Computed values

tungstenite (WS<sub>2</sub>) in P6<sub>3</sub>/mmc, no. 194, S vacancy complexed with a Cl-for-S substitution, 2H stacking, cell parameters taken from experiment, defect charge -1; DFT (r2SCAN) (remark: such values missed their lab check, which had only other elements); W 4f ΔBE (initial state, defective minus perfect crystal, 2-atom average at 1.7 Å from the defect center): -0.64 eV; W 4f binding energy shift relative to defect-free bulk in the initial-state approximation (single atom 1.8 Å from the defect centre): -0.95 eV; S 2p ΔBE (initial state, defective minus perfect crystal, 4-atom average at 3.4 Å from the defect center): -0.56 eV; S 2p binding-energy shift from the defect-free crystal in the initial-state approximation (average of 4 atoms 3.5 Å from the defect center, 3rd highest shift of 3 distinct groups at that distance): -0.46 eV; initial-state S 2p core-level binding-energy shift relative to the perfect crystal, averaged over 2 atoms 3.5 Å from the defect center (2nd highest value among 3 site types at that distance): -0.39 eV; mean initial-state S 2p core-level shift (ΔBE) from the perfect lattice for 2 atoms in the shell 3.5 Å from the defect center, highest in value of the shell's 3 environments: -0.33 eV
2H-WSe<sub>2</sub>, Se vacancy complexed with a N-for-Se substitution, 2H stacking, cell parameters taken from experiment, defect charge -1; DFT (r2SCAN) (remark: such values missed their lab check, which had only other elements; the ground state's spin is unsure); W 4f binding energy shift relative to defect-free bulk in the initial-state approximation (single atom 1.6 Å from the defect centre): -0.28 eV; initial-state Se 3d BE shift vs. pristine bulk (one atom at 2.7 Å from the defect center, lower-valued of 2 distinct environments there): -0.48 eV; initial-state ΔE<sub>B</sub>(Se 3d) w.r.t. perfect crystal (one atom at r = 2.7 Å from defect center, higher-valued of 2 site types at this r): -0.42 eV; W 4f binding energy shift relative to defect-free bulk in the initial-state approximation (single atom 2.7 Å from the defect centre): -0.38 eV; W 4f binding energy shift relative to defect-free bulk in the initial-state approximation (single atom 2.8 Å from the defect centre): -0.29 eV; Se 3d binding energy shift relative to defect-free bulk in the initial-state approximation (single atom 3.5 Å from the defect centre): -0.49 eV